{"compound": "TiW3N4", "space_group": "Imm2", "system": "(100) surface, 7.1 Å film", "method": "HSE12s", "theoretical band gap [eV]": 0.00}
{"compound": "MnNi2S6", "space_group": "C2/m", "system": "sheet, 1 layer", "method": "MS1", "largest spin moment on one atom [μB]": 2.930}